When a (110) slab of GaCo4Mn3 in I4/mmm (terminated by Mn3Ga over 4 Co) is calculated with r²SCAN, the work function is 3.84 eV.